Computed values

Q: What does HSE give for rhombohedral Ti4Rh (space group No. 166) (remark: doubtful: it includes the strain energy of another functional's geometry)?
A: The heat of formation is -0.43 eV/atom.

Task: estimate the HSE result for V4PdSi5 (space group P4/mmm).
Answer: heat of formation -0.25 eV/atom

Q: What does GGA-PBEsol give for cubic PtIrAl2 (space group No. 225)?
A: The heat of formation is -0.88 eV/atom.

Q: What does HSE give for monoclinic InGaAl2P2Sb2 (space group No. 3)?
A: The heat of formation is -0.34 eV/atom.

Q: What does PET-MAD-S 1.6 (machine-learned potential) give for monoclinic MgGaInSe2Te2 (space group No. 5)?
A: The heat of formation is -0.77 eV/atom.

Task: estimate the vdW-DF-C09 result for rhombohedral LaBN2 (space group No. 166).
Answer: heat of formation -1.49 eV/atom

Task: estimate the HSE result for La3GdY4Bi4 (space group C2/m).
Answer: heat of formation -0.81 eV/atom

Q: What does GGA-PBEsol give for cubic Zr6RhSn (space group No. 200)?
A: The heat of formation is -0.39 eV/atom.

Q: What does r²SCAN give for hexagonal titanium ditelluride (space group No. 186) (remark: doubtful: it includes the strain energy of another functional's geometry)?
A: The heat of formation is -0.82 eV/atom.
In experiments on TiTe2 (P-3m1), the formation enthalpy is -50.9 kcal/mol.

Task: estimate the r²SCAN result for monoclinic CaMg2Al2N4 (space group No. 8).
Answer: heat of formation -1.28 eV/atom

Q: What does GAM give for cubic LiRh2Mg (space group No. 225)?
A: The heat of formation is -0.08 eV/atom.

Task: estimate the BLYP result for tetragonal CaCo2GeP (space group No. 107) (remark: doubtful: it includes the strain energy of another functional's geometry).
Answer: heat of formation -0.56 eV/atom

Q: What does r²SCAN+rVV10 give for tetragonal SrCo2Sn2 (space group No. 139)?
A: The heat of formation is -0.12 eV/atom.

Q: What does r²SCAN give for hexagonal Hg3S2Te (space group No. 186)?
A: The heat of formation is -0.18 eV/atom.

Task: estimate the GGA-PBEsol result for tetragonal Sn4Pb2SiC (space group No. 82).
Answer: heat of formation 0.43 eV/atom

Q: What does TM give for Y2Si (space group I4/mcm) (remark: doubtful: it includes the strain energy of another functional's geometry)?
A: The heat of formation is -0.60 eV/atom.

Q: What does r²SCAN+rVV10 give for tetragonal TaRhNiLi (space group No. 119)?
A: The heat of formation is -0.27 eV/atom.

Task: estimate the rVV10 result for tetragonal Ca3SbBrCl2 (space group No. 123).
Answer: heat of formation -1.98 eV/atom

Task: estimate the LAK result for tetragonal strontium orthosilicate (space group No. 139).
Answer: heat of formation -3.05 eV/atom
When Sr2SiO4 (orthorhombic, Pnma) is measured, the formation enthalpy is -2305 kJ/mol (298 K).

Q: What does r²SCAN give for orthorhombic BaPdAs2 (space group No. 63)?
A: The heat of formation is -0.93 eV/atom.

Q: What does r²SCAN give for Be3Hg2ZnS6 (space group P3m1)?
A: The heat of formation is -0.74 eV/atom.

Q: What does r²SCAN+D3(BJ) give for CaCdH2O2F2 (space group Pm)?
A: The heat of formation is -2.29 eV/atom.

Q: What does GGA-PBEsol give for rhombohedral Bi2TeS (space group No. 160)?
A: The heat of formation is -0.10 eV/atom.

Q: What does r²SCAN give for trigonal Cs2LiIrCl6 (space group No. 164)?
A: The heat of formation is -1.69 eV/atom.